Computed values

Task: estimate the PBEsol on r2SCAN geometries result for interstitial Ag in amorphous HfSiO4 (lowest-energy site per supercell, averaged over supercells) (remark: not checked against measurements; a learned potential made the glass).
Answer: (2+/+) defect level above the top of the valence band 0.01 eV and (+/-) defect level above the top of the valence band 3.06 eV

Q: What does DFT-r2SCAN give for a Pd-for-Al substitution in AlN (spin state with total moment 2 μB for defect charge -1 and 1 μB for defect charge -2) (remark: such energies were too low in their lab check)?
A: The vertical photoluminescence energy for electron capture at charge -1 is 1.23 eV, the E_opt (vertical), electron photoionization to the conduction band from charge -2 is 2.50 eV, the photon energy of vertical emission on hole capture at charge -2, if radiative is 2.40 eV and the vertical optical ionization energy, hole to the valence band, initial charge state -1 is 3.67 eV.

Q: What does DFT-r2SCAN give for a defect pair of an As antisite on the Ga site and a Si-for-Ga substitution in AsGa (charge +1, atom: As with 4 As at 2.53 to 2.73 Å, part of the defect)?
A: The ground-state Bader charge of As is 0.21 e and the Bader charge difference Δq of As (defective minus pristine crystal) is 0.88 e.

Task: estimate the DFT-r2SCAN result for Co at the coincidence interface of Mo(110) with N-terminated wurtzite AlN(000-1) (one solute atom per 0.84 nm², matched at 6:5 surface cells, rotated by 19.5°, AlN strained by 1.4% and -0.6%) (remark: not checked against measurements; an idealized interface, with no sites tried inside the AlN).
Answer: lowest segregation energy, referenced to a substitutional site in bulk Mo (negative values favour segregation) -0.54 eV

Task: estimate the RPBE result for BAs [F-43m] (in biaxial tension in (111), equal strains in the plane, free along its normal).
Answer: mean in-plane true stress σ∥ (biaxial ε = 24%) 23.2 GPa

Q: What does DFT-r2SCAN give for a Zn atom (bonded to 4 O; 3.98 Å from the defect) at an O vacancy holding two H (charge 0; as two H on metals; the missing O was bonded to 1 Ga and 3 Zn; nearest metals Zn at 1.6 Å, Ga at 2.0 Å, Zn at 2.2 Å, Zn at 2.3 Å and Ga at 3.3 Å) in amorphous gallium zinc oxide with an atomic Ga:Zn ratio of 1:5 (remark: such values missed their lab check; a learned potential made the glass)?
A: The nuclear quadrupole coupling constant C_Q of ⁶⁷Zn is 26.9 MHz and the EFG asymmetry parameter η is 0.70.

Q: What does r2SCAN-D4/SMD//B3LYP-D4 give for H3PO4-induced splitting of Zr(OH)3-OZr(OH)3 (ZrO2 model cluster) at its Zr–O bond under aqueous conditions (2 additional explicit water molecules, 1 M etchant, pathway in which the metal first binds the incoming group) (remark: this method missed its lab check; includes the metal's uptake of water; the metal may hold too few waters; forms with a further bridge, which can be much lower, were left out)?
A: The G(INT3) − G(separated reactants) at 25 °C with the bond intact and a new non-water group bound to the metal is -131.9 kJ/mol, the relative Gibbs energy of TS4 (Zr-O bond breaking, 25 °C, separated reactants set to zero) is -88.2 kJ/mol and the Gibbs free energy of the product complex relative to the separated reactants at 25 °C is -91.2 kJ/mol.

Q: What does DFT-r2SCAN give for a defect pair of an Al-for-Ga substitution and a native N interstitial in GaN (charge +2, C1 symmetry, local vibrational mode: the 3rd highest of 8) (remark: may lie within the host's longitudinal optical band)?
A: The mode kinetic energy fraction on N at 1.85 Å from the defect's Al is 0.28, the mode kinetic energy fraction on N at 1.86 Å from the defect's Al is 0.24, the fractional contribution of the defect's aluminum atom to the kinetic energy of the mode is 0.21, the mode kinetic energy fraction on N at 1.84 Å from the defect's Al is 0.06 and the tilt of the defect Al atom's oscillation direction away from the c-axis is 88 °.

Q: What does harmonic transition-state theory on r2SCAN+rVV10//rev-vdW-DF2 give for the reaction Al(CH3CH(CH2)CH3)Cl* → Al(CH3CH(CH2)CH3)* + Cl* on Al/Cu-terminated η2-CuAl(001) (axes b < c < a) (remark: the same calculation in rev-vdW-DF2 missed its lab check on barriers)?
A: The decadic logarithm of the forward rate coefficient in s⁻¹ at 200 °C is 5.6, the decadic logarithm of the forward rate coefficient in s⁻¹ at 300 °C is 6.9, the decadic logarithm of the forward rate coefficient in s⁻¹ at 400 °C is 7.7 and the log10 of the reverse rate coefficient in s⁻¹ per surface site at 300 °C, for unit coverages of the reacting species is 8.5.

Task: estimate the DFT-r2SCAN result for an O atom (bonded to 2 Ga and 1 Zn; 2.33 Å from the defect) at interstitial H (charge -1; as a hydroxyl; nearest metals Ga at 2.4 Å, Ga at 2.6 Å, Zn at 2.7 Å, Ga at 2.8 Å and Ga at 2.8 Å) in amorphous gallium zinc oxide with an atomic Ga:Zn ratio of 1:1 (remark: such values missed their lab check; a learned potential made the glass; metals trap two of the electrons).
Answer: oxygen-17 quadrupolar coupling C_Q 4.34 MHz and EFG asymmetry parameter η 0.43

Task: estimate the PBEsol ΔSCF on r2SCAN+rVV10 geometries result for a Cl atom (in Cl4Ta; bonded to Ta, and to In of the surface; Cl-Ta 2.55 Å, Cl-surface In 2.51 Å) of reacted TaCl5 (split into Cl4Ta (on In and O) and Cl (on In)) on In2O3(111) (bixbyite, clean surface) (areal coverage of 0.56 per square nanometer) (remark: its lab check passed, but had no case like this; other products may be lower).
Answer: EB(Cl 2p3/2) (adsorbate-free surface E_vac = 0, calibrated to one experimental line) 204.10 eV

Q: What does transition-state theory with Eckart tunneling on r2SCAN-D4//ωB97X-D3(BJ) give for the protolytic elimination of H2 from GeH4 + (CH3)3CNH2 to form GeH3NHC(CH3)3 in the gas phase (remark: the same calculation in ωB97M-V missed its lab check on rates)?
A: The common logarithm of the high-pressure limiting rate coefficient in cm³ molecule⁻¹ s⁻¹ at 100 °C is -38.6, the common logarithm of the high-pressure limiting rate coefficient in cm³ molecule⁻¹ s⁻¹ at 200 °C is -33.4, the common logarithm of the high-pressure limiting rate coefficient in cm³ molecule⁻¹ s⁻¹ at 300 °C is -29.9 and the common logarithm of the high-pressure limiting rate coefficient in cm³ molecule⁻¹ s⁻¹ at 400 °C is -27.4.

Task: estimate the HSE06 on r2SCAN geometries result for an O atom (bonded to 2 In and 1 Ga; 3.67 Å from the defect) at an O vacancy (charge +2; the missing O was bonded to 1 In and 2 Ga; nearest metals In at 2.3 Å, Ga at 2.3 Å, Ga at 2.4 Å, In at 2.9 Å and In at 3.4 Å) in amorphous In-Ga-Zn-O (In:Ga:Zn = 3:2:1) (remark: such values missed their lab check; a learned potential made the glass; includes a lasting rearrangement of the glass; the sign means little, as η is near 1).
Answer: oxygen-17 quadrupolar coupling C_Q 2.98 MHz

Q: What does harmonic transition-state theory on RPBE//rev-vdW-DF2 give for the reaction AlH(CH3)2* → AlH(CH3)* + CH3* on Al/Rh-terminated RhAl(110) precovered with 11.9 F per nm² (supercell area of 1.01 nm²) (remark: the layer has a lower arrangement that the search missed; the surface itself rearranges; may include a further rebuilding of the surface; may be too fast, as any rise to the separated fragments isn't counted)?
A: The decadic logarithm of the reactive sticking coefficient at 300 °C in the absence of blocking by the layer is 0.0.

Q: What does HSE06 on r2SCAN geometries give for a Zn atom (bonded to 5 O; 3.12 Å from the defect) at an O vacancy holding one H (charge +1; as H on metal; the missing O was bonded to 4 In; nearest metals In at 2.1 Å, In at 2.2 Å, In at 2.4 Å, In at 2.7 Å and Zn at 3.0 Å) in amorphous In-Ga-Zn-O (In:Ga:Zn = 2:1:3) (remark: such values missed their lab check; a learned potential made the glass)?
A: The nuclear quadrupole coupling constant C_Q of ⁶⁷Zn is 9.1 MHz.

Q: What does DFT-r2SCAN give for a Ga atom (bonded to 4 O; 3.08 Å from the defect) at interstitial H (charge +1; as a hydroxyl; nearest metals Ga at 2.6 Å, In at 2.7 Å, In at 2.8 Å, In at 2.8 Å and Ga at 3.1 Å) in amorphous indium gallium oxide with an atomic In:Ga ratio of 2:1 (remark: not checked against measurements; a learned potential made the glass; without the cell's charged background, about 0.2 eV higher per unit of positive charge; with the core hole its sign may differ)?
A: The initial-state Ga 1s core-level binding energy shift relative to the Ga average in the defect-free film is 0.10 eV and the Ga 1s BE shift (initial state only, same atom, defective minus pristine) is 0.10 eV.

Q: What does RPBE//rev-vdW-DF2 give for SiHI2 adsorbed on Si-terminated IrSi(011) (axes b < a < c) precovered with 4.4 PF3 per nm² (supercell area of 1.57 nm²) (remark: the same calculation in rev-vdW-DF2 missed its lab check on clean surfaces; an adsorbed state may be short-lived)?
A: The formation energy E_f with respect to gaseous HI, SiH4 and H2 is 0.57 eV and the weakening of adsorption relative to the clean surface (positive if weaker) is 2.88 eV.

Q: What does harmonic transition-state theory on r2SCAN+rVV10//rev-vdW-DF2 give for the reaction SiH4* → SiH3* + H* on Ru(0001) precovered with 6.9 Cl per nm² (1.02 nm² cell) (remark: the same calculation in rev-vdW-DF2 missed its lab check on clean surfaces' barriers; it may split as it lands)?
A: The decadic logarithm of the forward rate coefficient in s⁻¹ at 200 °C is 11.3, the decadic logarithm of the forward rate coefficient in s⁻¹ at 300 °C is 11.6 and the decadic logarithm of the forward rate coefficient in s⁻¹ at 400 °C is 11.8.

Q: What does DFT-HSE06 give for carbon at an interstitial site near the interface of nitrided SiO2 with the polar basal faces of 4H-SiC (0.6 Å into the amorphous SiO2 from interface 2, the C face, (000-1), of 4H-SiC against nitrided SiO2, bonded to 1 C + 3 Si at charge +2, bonded to 1 C + 2 Si at charge -4) (remark: one site in one model; shallow levels aren't counted; includes a wider rearrangement of the stack; its depth differs with its charge)?
A: The equilibrium charge state for EF = E_VBM of 4H-SiC is 2 e and the stable charge state at the CBM of 4H-SiC is 0.00 e.

Q: What does r2SCAN on HSE06 geometries give for a defect pair of a Sc-for-Hf substitution and a Si-for-Hf substitution in ferroelectric orthorhombic HfO2 (charge -2, spin 1/2, about C1 symmetry, nucleus: O with 1 Si at 1.69 Å, 1 Sc at 2.13 Å and 1 Hf at 2.17 Å, 1.69 Å from the atom with the most spin) (remark: the electron may be partly the host's own; the sign means little, as η is near 1)?
A: The eQV_zz/h at the ¹⁷O nucleus is -2.93 MHz.

Task: estimate the DFT-r2SCAN result for interstitial H paired with Ti substituting for Ir in cubic Ir [Fm-3m] (periodic simulation cell of 108 sites) (remark: not checked against measurements).
Answer: binding energy Eb in the most energetically favorable arrangement identified (positive values indicate attraction) 0.164 eV

Task: estimate the DD-r2SCAN result for a defect pair of a S-for-P substitution and a Zn-for-Ga substitution in GaP (ground-state structure at each charge state q) (remark: not checked against measurements).
Answer: defect relaxation volume for q = 0 0.0 Å^3, slope of the defect formation energy versus biaxial strain in the (001) plane (tensile positive) for charge state 0 0 meV/%, strain derivative of the defect formation energy for uniaxial stress along [110] (tensile strain positive), charge state 0, minimum over defect orientations -1 meV/% and strain derivative of the defect formation energy for uniaxial stress along [110] (tensile strain positive), charge state 0, maximum over defect orientations 1 meV/%

Q: What does LAK on r2SCAN geometries give for a Zn atom (bonded to 4 O; 3.75 Å from the defect) at an O vacancy (charge +2; the missing O was bonded to 4 Zn; nearest metals Zn at 1.9 Å, Zn at 1.9 Å, Zn at 2.1 Å, Zn at 2.3 Å and Zn at 3.4 Å) in amorphous indium zinc oxide with an atomic In:Zn ratio of 1:5 (remark: such values missed their lab check; a learned potential made the glass; includes a lasting rearrangement of the glass)?
A: The nuclear quadrupole coupling constant C_Q of ⁶⁷Zn is 11.3 MHz.

Task: estimate the rev-vdW-DF2 result for 4-atom iron cluster on an unsupported MoS2 monolayer with one out of 16 upper-layer S atoms missing (lowest-energy structure found, unreacted with the surface) (remark: the same calculation in r2SCAN+rVV10 missed its lab check; rests on an intact structure that is metastable against reacting with the surface).
Answer: formation energy per atom with respect to bulk metal 1.44 eV and average binding energy per atom of the supported cluster, free-atom reference (positive = bound) 3.59 eV